First-principles data

Calculations on a (100) slab of AlB₂N₃ (#44) (8.2 Å thick layer) with GGA-PBE yield a VBM depth below vacuum of 5.65 eV. With LAK, we obtain for a freestanding sheet of SnO (#31) (3 ML) a VBM depth below vacuum of 5.22 eV. Measurements on SnO (P4/nmm) find an ionisation energy of 4.65 eV (film, p-type, measured in air, photoelectron spectroscopy in air). With PBE+D3(BJ), we obtain for the (110) surface of zinc-blende HgSe (F-43m) (8.9 Å film) a VBM depth below vacuum of 5.38 eV. When HgSe (F-43m) is measured, the ionisation energy is 5.8 eV (photoelectric threshold). With GGA-PBE, we obtain for a (100) slab of GaScO₃ (#12) (19.0 Å thick layer) a VBM depth below vacuum of 6.46 eV. With HSE06@PBE, we obtain for a (100) slab of SiGe (#44) (7.9 Å slab, dangling bonds saturated with H) a VBM depth below vacuum of 4.98 eV. With HSE, we obtain for the (110) surface of zircon-type LuVO4 (I41/amd) (5.0 Å film) a VBM depth below vacuum of 8.69 eV. With r²SCAN, we obtain for a freestanding sheet of InSe a VBM depth below vacuum of 5.66 eV. With rev-vdW-DF2, we obtain for a (100) slab of SnTiO₄ (#65) (10.0 Å thick layer) a VBM depth below vacuum of 7.70 eV.